Calculated properties

| Formula | Space group | Method | Result |
|---|---|---|---|
| monoclinic SnReSe4 | P2/m, #10 | rev-vdW-DF2 | average volume per atom 23.2 Å³/atom |
| tetragonal Ru2CoCuAl2 | P4/mmm, #123 | SevenNet-0 (machine-learned potential) | G_VRH 53.87 GPa; VRH Young's modulus 149.0 GPa; elastic constant C11 235.3 GPa; elastic constant C12 185.4 GPa; elastic constant C13 203.7 GPa; elastic constant C33 277.4 GPa |